Calculated properties

Crystal	System	Theory	Remark	Result
elementary step CH3CHCH2* → CH2CHCH2* + H* on the Al/Cu-terminated θ-CuAl2(101) surface	-	optB88-vdW//rev-vdW-DF2	the same calculation in rev-vdW-DF2 missed its lab check	activation barrier from the adsorbed reactant 0.75 eV; energy of the transition state relative to the gas-phase reactant 0.28 eV
amorphous WO3	reaction W-O + HCl → W-Cl + H-O of one molecule with one W-O bond, at one 1.7 Å bond picked for a low transition state, with the attacked W bonded to 4 O, and the leaving O to 1 W	r2SCAN on r2SCAN+rVV10 geometries	the same calculation in r2SCAN+rVV10 missed its lab check on reaction energies; a learned potential made the glass; other bonds change too; its cells are open ones, with large voids; the search is unsure in glasses with a metal; the molecule splits at another bond first; the attacked bond doesn't fully break	reaction energy (from the free gas and the empty glass, negative if favourable) -0.96 eV